According to PBEsol, SnGe4C in Cm (remark: without LO-TO splitting) has a top optical phonon of 606 cm⁻¹.

According to PBEsol, Ca$_{2}$PdAl$_{3}$ in P6$_{3}$/mmc (remark: without LO-TO splitting) has a top optical phonon of 361 cm⁻¹.

According to PBEsol, LaNi2SnP in P4/nmm (remark: without LO-TO splitting) has a top optical phonon of 320 cm⁻¹.

According to PET-MAD-S 1.6 (machine-learned potential), Sc4RhPd3 in P4/mmm (remark: without LO-TO splitting) has a top optical phonon of 269 cm⁻¹.

According to MEAM (force field), VNi$_{5}$ in Cmmm (remark: doubtful: it relaxed to a cell whose proportions differ from the given one's by over 8%; without LO-TO splitting) has a top optical phonon of 470 cm⁻¹.

According to PBEsol, In$_{2}$GaP$_{2}$As in P$\bar{3}$m1 (remark: without LO-TO splitting) has a top optical phonon of 240 cm⁻¹.

According to EAM (force field), W$_{2}$Al in P$\bar{3}$m1 (remark: without LO-TO splitting) has a top optical phonon of 298 cm⁻¹.

According to PBEsol, Sr$_{3}$In$_{2}$Sn$_{2}$ in Immm (remark: without LO-TO splitting) has a top optical phonon of 191 cm⁻¹.